First-principles data

interstitial O at the coincidence interface of B20 CoSi(001) with Ti(0001), most stable interstitial site, one solute atom per 1.15 nm², matched at 6:15 surface cells, rotated by 0°, Ti strained by 3.4% and -0.5% | r²SCAN (remark: not checked against measurements; an idealized interface, with no sites tried inside the Ti; the partner has distorted; may not be fully relaxed; the host has moments that may be an artifact; the interface was relaxed in a higher electronic state) | segregation energy relative to an interstitial site in bulk CoSi (negative = favourable): -6.01 eV
interstitial O at the coincidence interface of B20 CoSi(001) with TiN(001), most stable interstitial site, one solute atom per 0.77 nm², matched at 4:9 surface cells, rotated by 0°, TiN strained by -2.4% and -2.4% | r²SCAN (remark: not checked against measurements; an idealized interface, with no sites tried inside the TiN; may not be fully relaxed; the host has moments that may be an artifact; the interface was relaxed in a higher electronic state) | segregation energy relative to an interstitial site in bulk CoSi (negative = favourable): -3.49 eV
interstitial F at the coincidence interface of B20 CoSi(001) with Ta-terminated WC-type TaN(0001), one solute atom per 1.54 nm², matched at 8:21 surface cells, rotated by 0°, TaN strained by -0.5% and -1.5% | GGA-PBEsol (remark: not checked against measurements; an idealized interface, with no sites tried inside the TaN; the interface was relaxed in a higher electronic state) | segregation energy of the most favorable segregation site, with respect to an interstitial site in bulk CoSi (negative for binding): -4.29 eV
interstitial C at the coincidence interface of B20 CoSi(001) with bcc Ta(110), most stable interstitial site, one solute atom per 1.15 nm², matched at 6:15 surface cells, rotated by 1°, Ta strained by 2.7% and -3.2% | r²SCAN (remark: not checked against measurements; an idealized interface, with no sites tried inside the Ta; the host has moments that may be an artifact; the interface was relaxed in a higher electronic state) | segregation energy relative to an interstitial site in bulk CoSi (negative = favourable): -5.17 eV